orthorhombic TaNbP₂ in Pmm2, #25, +1% [100] uniaxial strain / PBEsol / longest distance from P to its first shell of neighbours: 2.525 Å / mean transverse strain: -0.262 %
tetragonal RbKFeF₄ in P4/mmm, #123 / PBE+U / largest spin moment on one atom: 3.770 μB
Cd2SSe in C2/m, -1.5% biaxial strain in the (100) plane / PET-OMat-S (machine-learned potential) / energy relative to the unstrained cell: 3.265 meV/atom / mean in-plane stress, positive in tension: -1.654 GPa
orthorhombic MnFePdNi₉ in Amm2, #38 / PBEsol / density: 9.383 g/cm³ / mean distance to the nearest neighbour: 2.457 Å / lattice constant a: 3.512 Å / lattice constant b: 5.001 Å / lattice constant c: 15.02 Å / mean distance from the Pd site to its 12 nearest neighbours: 2.528 Å
SnSiO4 in Pmn21, +0.75% biaxial strain in the (100) plane / PBEsol / longest distance from Sn to its first shell of neighbours: 2.102 Å / strain normal to the (100) plane: -0.491 %
tetragonal AlSiGeTaO₈ in I4̄m2, #119 / r²SCAN / volume: 10 Å³/atom
trigonal As₂AlB₃N₆ in P3m1, #156, external pressure of 4 GPa / rev-vdW-DF2 / volume: 10 Å³/atom
hexagonal WSi2 in P6222, -3.6% biaxial strain in the (0001) plane, other dimensions held / PET-OMat-S (machine-learned potential) / lowest optical phonon at the zone centre (negative if imaginary): 152.8 cm⁻¹
monoclinic MgZnO₂ in Cm, #8, -2.4% [010] uniaxial strain / PBEsol / volume: 12 Å³/atom
hexagonal MnTe in P6₃/mmc, #194, -1.5% biaxial strain in (0001), no Poisson relaxation / r²SCAN / net moment: 0.0 μB/atom
monoclinic Sn₂Si₃O₁₀ in C2, #5, in the unit cell of Ge₂Si₃O₁₀ / PBE (remark: doubtful) / hole mass (harmonic mean over directions): 4.262 m_e
tetragonal CaMnPb₂ in I4̄m2, #119, under biaxial strain of +1% in the (001) plane / PBE / density of states within about 0.2 eV of the Fermi level: 0.748 states/eV per atom / largest spin moment on one atom: 3.715 μB / energy relative to the unstrained cell: 1.070 meV/atom / mean in-plane stress, positive in tension: 0.564 GPa